First-principles data

hydroxylated (101) surface of α-cristobalite SiO2 with 4.9 single silanol groups nm⁻², etch step (*NH)3SiF + HF(g) + HF(g) → (*NH)2SiF2 + *NH2 + HF(g) (HF breaking the Si-N back bond, with a second HF as the proton's relay; NH in place of three of the site's O neighbours), lateral cell area of 1.63 nm²; RPBE//r2SCAN+rVV10 (remark: not checked against measurements; a better way to the gas may need less); desorption energy of the product molecule 0.14 eV
hydroxylated monoclinic ZrO2(-111), with 4.5 bridging OH per nm², reaction O-H* + Zr(NEt2)4 → O-Zr(NEt2)3* + HNEt2 (first ligand exchange), 1.33 nm² cell; r2SCAN+rVV10 (remark: not checked against measurements; includes a rearrangement after desorption); desorption energy of the gaseous byproduct -0.03 eV
MgCl2(10-14), ligand transfer Cl* + SiI(CH3)3 → I* + SiCl(CH3)3, which hands I to a top Mg atom (originally bonded to 5 Cl), lateral cell area of 1.56 nm²; rev-vdW-DF2//r2SCAN+rVV10 (remark: not checked against measurements; includes a rearrangement after desorption); desorption energy of the product molecule -0.02 eV
otherwise bare InN(10-10), reaction NH3(g) + CH3* → NH2* + CH4(g) (exchange with a surface group; the molecule's H atom bonds to the surface group's C atom, and the rest of the molecule stays on the surface) at a surface In atom, N-H at a neighbouring site, 1.61 nm² periodic surface cell; rev-vdW-DF2//r2SCAN+rVV10 (remark: not checked against measurements; includes a rearrangement after desorption); desorption energy E_des (gaseous product) -0.15 eV
(0001) face of 4H-SiC with one hydrogen atom bonded to every surface silicon atom, etch step (*C)2SiF2 + HF(g) + H2O(g) → (*C)SiF3 + *CH + H2O(g) (HF breaking the Si-C back bond, with H2O as the proton's relay; once the site has reacted with 1 HF), periodic slab with a lateral area of 0.98 nm²; rev-vdW-DF2//r2SCAN+rVV10 (remark: not checked against measurements; a better way to the gas may need less; on the hexagonally stacked one of this polytype's two terraces; other bonds change too); desorption energy E_des of the volatile product 0.13 eV
(110)-oriented InP with a clean surface, etch step *PH2 + *PH → *P + PH3(g) (PH3 forming from PH2 and a neighbouring PH; once the site has reacted with 3 HCl), lateral cell area of 1.47 nm²; rev-vdW-DF2//r2SCAN+rVV10 (remark: not checked against measurements; a better way to the gas may need less; the reference surface relaxed to a lower form); desorption energy of the product molecule 1.02 eV
clean (001) facet of m-WO3, etch step *OH + *OH → *O + H2O(g) (H2O forming from OH and a neighbouring OH; once the site has reacted with 2 HF), lateral cell area of 1.08 nm²; rev-vdW-DF2//r2SCAN+rVV10 (remark: not checked against measurements; a better way to the gas may need less); desorption energy of the product molecule 2.05 eV
amorphous AlOF model, ligand transfer F* + SiBr4 → Br* + SiFBr3, which hands Br to a top Al atom (originally bonded to 4 F and 2 O), lateral cell area of 1.39 nm²; r2SCAN+rVV10 (remark: not checked against measurements; includes a rearrangement after desorption; one site of one small amorphous model; the starting site has a lower form); desorption energy of the product molecule -0.13 eV